First-principles data

According to DFT-PBEsol, Rb3LuBrCl5 (P1) has a polycrystalline transverse sound velocity of 1.249 km/s and a Debye temperature from elastic constants of 128.3 K.

At the DFT-PBEsol level, rhombohedral MgO6SnTiZn (R3, rhombohedral) shows a polycrystalline transverse sound velocity of 3.359 km/s and a Debye temperature from elastic constants of 506.2 K.

At the PET-OMAD-S (machine-learned potential) level, rhombohedral GaSb (R-3m, rhombohedral) shows a polycrystalline transverse sound velocity of 2.056 km/s and a Debye temperature from elastic constants of 222.7 K. When GaSb (F-43m) is measured, the transverse speed of sound is 2.52 km/s and the Debye temperature is 265 K (bulk value).

At the DFT-PBEsol level, Hf2Zr4Ni3Ru3 (I4/mmm) shows a polycrystalline transverse sound velocity of 2.116 km/s and a Debye temperature from elastic constants of 280.2 K.

At the HISS level, monoclinic Al2Na2OSe3 (C2, monoclinic) shows a polycrystalline transverse sound velocity of 2.264 km/s and a Debye temperature from elastic constants of 268.9 K.

At the DFT (LDA) level, Al2AsSb (P-4m2) shows a polycrystalline transverse sound velocity of 2.920 km/s and a Debye temperature from elastic constants of 329.9 K.

According to DFT-r2SCAN, monoclinic Ag2PbS2Se2Si (C2, monoclinic) has a polycrystalline transverse sound velocity of 1.510 km/s and a Debye temperature from elastic constants of 175.2 K.

According to DFT-HSE06, rhombohedral Co3NiTa2 (R-3m, rhombohedral) has a polycrystalline transverse sound velocity of 3.032 km/s and a Debye temperature from elastic constants of 435.4 K.

At the SevenNet-l3i5 (machine-learned potential) level, orthorhombic AgCuF8Sr2 (Fmmm, orthorhombic) shows a polycrystalline transverse sound velocity of 2.246 km/s and a Debye temperature from elastic constants of 301.0 K.

At the PET-MAD-S 1.6+D3(BJ) (machine-learned potential) level, triclinic AlCdGaSSeTe2 (P1, triclinic) shows a polycrystalline transverse sound velocity of 2.019 km/s and a Debye temperature from elastic constants of 220.4 K.

At the DFT-r2SCAN level, monoclinic PbSSeSn (Cm, monoclinic) shows a polycrystalline transverse sound velocity of 1.474 km/s and a Debye temperature from elastic constants of 161.0 K.

According to DFT-PBEsol, tetragonal BGa4Sb5 (I-4, tetragonal) has a polycrystalline transverse sound velocity of 2.560 km/s and a Debye temperature from elastic constants of 285.3 K.